When NiCuTe (F-43m) (-2% biaxial strain in the (001) plane) is calculated with HSE, the atomic volume is 16.3 A^3/atom.
We ran r²SCAN on Ta2NbSn2 (No. 127) and found that its atomic volume is 19.7 A^3/atom.